formula, space group, system, functional, D(E) averaged from about 0.4 eV below to about 0.4 eV above EF [states/eV per atom]
V₇Ru, "Im3̄m, cubic", "neutral Ru on the vanadium site (next to 8 V), supercell of 32 atoms", HSE06 hybrid DFT, 0.950